Simulation summary

Task: estimate the r²SCAN with semicore states result for a Zn atom (bonded to 4 O at 1.94 to 2.01 Å) in a-InGaZnO (In:Ga:Zn = 2:1:2) (pristine structure from quench run 6) (remark: such values missed their lab check; a learned potential made the glass).
Answer: ⁶⁷Zn NMR quadrupolar coupling parameter C_Q 11.8 MHz

Q: What does r2SCAN meta-GGA give for a complex of an aluminum-on-gallium substitution and the nitrogen self-interstitial in gallium(III) nitride (charge +1, Cs symmetry, local vibrational mode: the 5th highest of 6, in a phonon gap) (remark: its lab check passed, but had no case like this)?
A: The harmonic wavenumber shift Δν for ¹⁵N-for-¹⁴N substitution at the defect's nitrogen atom is -0.5 1/cm.

Q: What does r2SCAN meta-GGA give for an O atom (bonded to 1 In and 3 Zn; 2.86 Å from the defect) at interstitial H (charge -1; as a hydroxyl; nearest metals Zn at 2.3 Å, Zn at 2.4 Å, Zn at 2.5 Å, In at 2.5 Å and Zn at 2.8 Å) in amorphous In-Ga-Zn oxide (In:Ga:Zn = 5:1:6) (remark: such values missed their lab check; a learned potential made the glass; it may ionize in a larger cell; metals trap two of the electrons, and in HSE06 such forms are almost never as stable as charge +1)?
A: The electric quadrupole coupling constant C_Q of the O-17 nucleus is 2.44 MHz and the quadrupolar asymmetry parameter η$_Q$ is 0.40.

Q: What does PBEsol (partly with r²SCAN force constants) + T-matrix give for a gadolinium-on-gallium substitution in rhombohedral indium gallium zinc oxide in R3m (ordered host, defect in charge state 0) (remark: not checked against measurements; the real, disordered material conducts heat much less well)?
A: The lowest frequency of resonant phonon scattering, identified from phase shifts, sharp or broad is 2.2 THz.